Computed values

crystal  case  theory  remark  result
amorphous 1:3:2 indium-gallium-zinc oxide  In atom (with a share of the trapped electrons; neighbours O at 2.20, 2.27 and 2.35 Å; nearest metal Zn at 2.88 Å; 3.05 Å from the defect) at interstitial H (charge -1; as a hydroxyl; nearest metals Ga at 2.4 Å, Zn at 2.5 Å, In at 3.1 Å, Ga at 3.4 Å and Zn at 3.7 Å)  LAK on r²SCAN geometries  such values missed their lab check, which had only other elements; a learned potential made the glass; it may ionize in a larger cell; metals trap two of the electrons, and in HSE06 such forms are almost never as stable as charge +1  quadrupole coupling C_Q of ¹¹⁵In 313 MHz; field-gradient asymmetry η 0.56
amorphous indium gallium oxide with an atomic In:Ga ratio of 3:1  In atom (bonded to 6 O; 3.57 Å from the defect) at interstitial H (charge -1; as a hydroxyl; nearest metals In at 2.6 Å, Ga at 2.6 Å, In at 2.8 Å, In at 2.8 Å and In at 3.1 Å)  LAK on r²SCAN geometries  such values missed their lab check, which had only other elements; a learned potential made the glass; it may ionize in a larger cell; metals trap two of the electrons, and in HSE06 such forms are almost never as stable as charge +1; includes a lasting rearrangement of the glass  quadrupole coupling C_Q of ¹¹⁵In -109 MHz
amorphous In-Ga-Zn oxide (In:Ga:Zn = 10:1:1)  In atom (bonded to 6 O at 2.13 to 2.22 Å), defect-free, quenched sample 3  r²SCAN with semicore states  such values missed their lab check, which had only other elements; a learned potential made the glass  quadrupole coupling C_Q of ¹¹⁵In 158 MHz
amorphous 1:1:4 indium-gallium-zinc oxide  In atom (bonded to 6 O at 2.06 to 2.27 Å), sample 3, generated by quenching, no defect introduced  r²SCAN  such values missed their lab check, which had only other elements; a learned potential made the glass  quadrupole coupling C_Q of ¹¹⁵In 207 MHz; field-gradient asymmetry η 0.61
amorphous indium zinc oxide with an atomic In:Zn ratio of 1:2  In atom (bonded to 5 O at 2.08 to 2.18 Å), sample 2, generated by quenching, no defect introduced  LAK on r²SCAN geometries  such values missed their lab check, which had only other elements; a learned potential made the glass  quadrupole coupling C_Q of ¹¹⁵In 148 MHz
amorphous indium gallium oxide with an atomic In:Ga ratio of 1:1  In atom (bonded to 6 O; 2.53 Å from the defect) at interstitial H (charge +1; as a hydroxyl; nearest metals Ga at 2.4 Å, Ga at 2.5 Å, In at 2.5 Å, In at 2.6 Å and Ga at 3.1 Å)  LAK on r²SCAN geometries  such values missed their lab check, which had only other elements; a learned potential made the glass  quadrupole coupling C_Q of ¹¹⁵In -105 MHz
amorphous 4:2:3 indium-gallium-zinc oxide  In atom (bonded to 5 O; 3.28 Å from the defect) at an O vacancy (charge +2; the missing O was bonded to 4 In; nearest metals In at 2.3 Å, In at 2.3 Å, In at 2.6 Å, In at 2.6 Å and In at 3.3 Å)  LAK on r²SCAN geometries  such values missed their lab check, which had only other elements; a learned potential made the glass  quadrupole coupling C_Q of ¹¹⁵In -108 MHz
reduced-density amorphous InGaZnO4 (ρ = 4.75 g cm⁻³)  In atom (bonded to 5 O at 2.00 to 2.27 Å), sample 5, generated by quenching, no defect introduced  HSE06 on r²SCAN geometries  such values missed their lab check, which had only other elements; a learned potential made the glass  quadrupole coupling C_Q of ¹¹⁵In -337 MHz
amorphous 1:1:2 indium-gallium-zinc oxide  In atom (bonded to 6 O; to 5 O without the defect; 2.55 Å from the defect) at an O vacancy (charge +2; the missing O was bonded to 2 In and 2 Zn; nearest metals Zn at 2.1 Å, In at 2.1 Å, In at 2.5 Å, Zn at 2.7 Å and Zn at 3.3 Å)  HSE06 on r²SCAN geometries  such values missed their lab check, which had only other elements; a learned potential made the glass  quadrupole coupling C_Q of ¹¹⁵In 235 MHz
amorphous indium zinc oxide with an atomic In:Zn ratio of 1:1  In atom (neighbours O at 2.11, 2.15, 2.25 and 2.31 Å; H at 1.80 Å; nearest metal Zn at 3.06 Å; 1.8 Å from the defect) at an O vacancy holding one H (charge -1; as H on metal; the missing O was bonded to 2 In and 1 Zn; nearest metals In at 1.9 Å, Zn at 2.1 Å, In at 2.2 Å, In at 3.2 Å and Zn at 3.6 Å)  HSE06 on r²SCAN geometries  such values missed their lab check, which had only other elements; a learned potential made the glass; the structure isn't a minimum in HSE06; it may ionize in a larger cell; metals trap two of the electrons, and in HSE06 such forms are almost never as stable as charge +1  quadrupole coupling C_Q of ¹¹⁵In 258 MHz; field-gradient asymmetry η 0.81
amorphous 5:1:6 indium-gallium-zinc oxide  In atom (bonded to 6 O; 2.86 Å from the defect) at interstitial H (charge -1; as H on metal; nearest metals In at 2.1 Å, In at 2.2 Å, In at 2.2 Å, In at 2.9 Å and Zn at 2.9 Å)  HSE06 on r²SCAN geometries  such values missed their lab check, which had only other elements; a learned potential made the glass; usually not the lowest form at this charge  quadrupole coupling C_Q of ¹¹⁵In -212 MHz
amorphous 3:1:2 indium-gallium-zinc oxide  In atom (bonded to 5 O; 2.37 Å from the defect) at interstitial H (charge +1; as a hydroxyl; nearest metals In at 2.4 Å, In at 2.6 Å, In at 2.8 Å, In at 2.9 Å and In at 3.4 Å)  r²SCAN  such values missed their lab check, which had only other elements; a learned potential made the glass  quadrupole coupling C_Q of ¹¹⁵In -167 MHz; field-gradient asymmetry η 0.56
amorphous indium zinc oxide with an atomic In:Zn ratio of 2:1  In atom (bonded to 4 O; 3.65 Å from the defect) at interstitial H (charge -1; as H on metal; nearest metals In at 1.8 Å, In at 1.9 Å, Zn at 2.9 Å, In at 3.0 Å and Zn at 3.4 Å)  LAK on r²SCAN geometries  such values missed their lab check, which had only other elements; a learned potential made the glass; usually not the lowest form at this charge  quadrupole coupling C_Q of ¹¹⁵In -202 MHz
amorphous 5:1:3 indium-gallium-zinc oxide  In atom (bonded to 5 O; 3.92 Å from the defect) at interstitial H (charge -1; as H on metal; nearest metals In at 2.0 Å, In at 2.1 Å, In at 2.3 Å, Zn at 2.8 Å and Ga at 3.4 Å)  HSE06 on r²SCAN geometries  such values missed their lab check, which had only other elements; a learned potential made the glass; usually not the lowest form at this charge  quadrupole coupling C_Q of ¹¹⁵In -222 MHz
amorphous 2:2:1 indium-gallium-zinc oxide  In atom (bonded to 6 O at 2.10 to 2.27 Å), sample 8, generated by quenching, no defect introduced  r²SCAN  such values missed their lab check, which had only other elements; a learned potential made the glass  quadrupole coupling C_Q of ¹¹⁵In 186 MHz; field-gradient asymmetry η 0.52
amorphous 2:3:1 indium-gallium-zinc oxide  In atom (bonded to 6 O; 3.88 Å from the defect) at an O vacancy (charge +2; the missing O was bonded to 2 Ga and 1 Zn; nearest metals Zn at 1.6 Å, Ga at 2.4 Å, Ga at 2.7 Å, Zn at 3.5 Å and Ga at 3.5 Å)  LAK on r²SCAN geometries  such values missed their lab check, which had only other elements; a learned potential made the glass  quadrupole coupling C_Q of ¹¹⁵In -226 MHz